Simulation summary

tetragonal Pt-Fe-Pd compound Pt2Fe5Pd (space group #139) | DFT-HSE06 (remark: doubtful: it relaxed to a cell whose proportions differ from the given one's by over 8%) | heat of formation -0.39 eV per atom
La2Ir2Ag (space group Immm) | vdW-DF-cx (remark: doubtful: it includes the strain energy of another functional's geometry) | heat of formation -0.50 eV per atom
trigonal AsSCl (space group #156) | rVV10 | heat of formation -0.52 eV per atom
orthorhombic CuGaSiO4 (space group #74) | MACE-MPA-0 (machine-learned potential) | heat of formation -1.78 eV per atom
tetragonal Pb5SSe2Te2 (space group #107) | DFT-PBEsol | heat of formation -0.44 eV per atom
tetragonal LaAgO (lanthanum silver oxide) (space group #129) | DFT (LDA) | heat of formation -2.15 eV per atom
trigonal CaMg2P2O8 (space group #147) | DFT-PBEsol | heat of formation -2.80 eV per atom
trigonal HfZr2MoN4 (hafnium zirconium molybdenum nitride) (space group #156) | DFT-r2SCAN | heat of formation -1.40 eV per atom
CsAgAlF6 (space group C2) | SevenNet-l3i5 (machine-learned potential) (remark: doubtful) | heat of formation -2.66 eV per atom
trigonal Hf-Zr-In compound HfZr3In2 (space group #164) | r2SCAN-L | heat of formation -0.24 eV per atom
PbSi6C (space group P-42m) | vdW-DF2 (remark: doubtful: it includes the strain energy of another functional's geometry) | heat of formation 0.49 eV per atom
tetragonal AgCu2I4 (silver copper iodide) (space group #82) | OFR2 | heat of formation -0.37 eV per atom
LuAgZn2 (space group Fm-3m) | DFT-PBEsol | heat of formation -0.27 eV per atom
hexagonal Ti-Ir compound TiIr3 (space group #194) | DFT-PBEsol | heat of formation -0.67 eV per atom
tetragonal Ta-Nb-W compound TaNbW6 (space group #123) | DFT-HSE06 (remark: doubtful: it includes the strain energy of another functional's geometry) | heat of formation -0.08 eV per atom
monoclinic Hf5InN4 (hafnium indium nitride) (space group #6) | PET-OMat-S (machine-learned potential) (remark: doubtful: it includes the strain energy of another functional's geometry) | heat of formation -1.29 eV per atom
rhombohedral Zr2CO (space group #166) | MACE-MPA-0 (machine-learned potential) | heat of formation -1.84 eV per atom
cubic Ru-Ag-Ga-Al compound RuAgGaAl (space group #216) | optB88-vdW | heat of formation -0.12 eV per atom
hexagonal Sc3ZnGa3Ge2 (scandium zinc gallium germanide) (space group #189) | AM05 | heat of formation -0.59 eV per atom
monoclinic In3Ga3P5Bi (space group #8) | r2SCAN+SOC (remark: doubtful: it includes the strain energy of another functional's geometry) | heat of formation -0.30 eV per atom
triclinic Sc4In3GaO12 (scandium indium gallium oxide) (space group #2) | vdW-DF-C09 (remark: doubtful: it includes the strain energy of another functional's geometry) | heat of formation -2.75 eV per atom
monoclinic BaAu2P2 (barium gold phosphide) (space group #11) | DFT-HSE06 | heat of formation -0.49 eV per atom
La2AgMg (space group Amm2) | DFT-PBEsol | heat of formation -0.10 eV per atom
Ga2BSb3 (space group Imm2) | DFT-r2SCAN | heat of formation 0.04 eV per atom
orthorhombic La2Ga3C (lanthanum gallium carbide) (space group #44) | optB88-vdW (remark: doubtful: it includes the strain energy of another functional's geometry) | heat of formation -0.28 eV per atom
Ni3RhSi8 (space group Pm-3m) | DFT-PBEsol | heat of formation -0.50 eV per atom
cubic Hf-Co compound HfCo3 (space group #221) | RPA@PBEsol (remark: doubtful: it includes the strain energy of another functional's geometry) | heat of formation -0.16 eV per atom
Ba3La4O9 (space group R3) | AM05 (remark: doubtful: it includes the strain energy of another functional's geometry) | heat of formation -3.00 eV per atom
monoclinic In2Al2SbAs3 (space group #8) | DFT-PBEsol | heat of formation -0.24 eV per atom
MgRhCuZn (space group Pmmm) | DFT-r2SCAN | heat of formation -0.35 eV per atom
rhombohedral Ga2B5N6P (space group #160) | DFT (LDA) | heat of formation -0.77 eV per atom
tetragonal Ba-Cd-Al compound BaCdAl (space group #139) | DFT-PBEsol | heat of formation -0.22 eV per atom